DFT results

According to r²SCAN, a Zn atom (bonded to 4 O; to 5 O without the defect; 3.51 Å from the defect) at an O vacancy holding one H (charge +1; as H on metal; the missing O was bonded to 2 In and 2 Zn; nearest metals Zn at 1.9 Å, In at 2.1 Å, In at 2.3 Å, Zn at 2.9 Å and Zn at 3.5 Å) in a-In-Zn-O (cation ratio In:Zn = 1:2) (remark: such values missed their lab check; a learned potential made the glass) has a nuclear quadrupole coupling constant C_Q of ⁶⁷Zn of -17.5 MHz and an electric-field-gradient (EFG) asymmetry η of 0.21. According to r2SCAN on HSE06 geometries, an Ir interstitial in quartz (silicon(IV) oxide) (P3₂21) (charge +1, spin 1, about C2 symmetry, nucleus: Si with 4 O at 1.60 to 1.63 Å, 3.4 Å from the atom with the most spin, mean of 2 alike) has a site spin magnetisation (Voronoi-cell integration) of 0.001 electrons.